[LAK on r2SCAN geometries] amorphous InGaZnO4 of low density (5.53 g/cm³), Ga atom (bonded to 4 O; 2.82 Å from the defect) at an O vacancy holding one H (charge -1; as H on metal; the missing O was bonded to 1 In, 1 Ga and 1 Zn; nearest metals Zn at 1.8 Å, In at 2.4 Å, Ga at 2.8 Å, In at 2.9 Å and Zn at 3.0 Å) (remark: such values missed their lab check; a learned potential made the glass; metals trap two of the electrons, and in HSE06 such forms are almost never as stable as charge +1; includes a lasting rearrangement of the glass): quadrupole interaction constant C_Q of the ⁷¹Ga nucleus = 24.5 MHz